Calculated properties

ZrNb2CrC4(11-20) surface (space group R3m, rhombohedral), 4.7-Å-thick slab by PBEsol+DMFT => maximum PM-phase persistent d-shell moment 0.475 μ_B, largest instantaneous d-electron local moment 1.932 μ_B, quasiparticle mass enhancement factor m*/mb 1.186
FeSi2 (iron disilicide), (110) thin film, slab thickness of about 8 Å by PBEsol+DMFT => maximum PM-phase persistent d-shell moment 0.340 μ_B, largest instantaneous d-electron local moment 1.727 μ_B, quasiparticle mass enhancement factor m*/mb 1.336
V2WSi6 (space group C222, orthorhombic) by PBEsol+DMFT => maximum PM-phase persistent d-shell moment 0.219 μ_B, largest instantaneous d-electron local moment 1.828 μ_B, quasiparticle mass enhancement factor m*/mb 1.186
Ca4Rh2Zn3(100) surface (space group C2/m, monoclinic), 14.5-Å-thick slab by PBEsol+DMFT => maximum PM-phase persistent d-shell moment 0.017 μ_B, largest instantaneous d-electron local moment 0.920 μ_B, quasiparticle mass enhancement factor m*/mb 1.014